Calculated properties

trigonal La$_{2}$YO$_{3}$ (P-3m1) / r2SCAN meta-GGA / unit-cell parameter a 3.515 Å / lattice parameter c 8.957 Å / density ρ 7.186 g/cm^3 / average nearest-neighbor distance ⟨d$_{NN}$⟩ 2.441 Å
Mg3Au4Zn (P4/mmm) / r2SCAN meta-GGA / unit-cell parameter a 3.234 Å / lattice parameter c 13.02 Å / density ρ 11.29 g/cm^3 / average nearest-neighbor distance ⟨d$_{NN}$⟩ 2.796 Å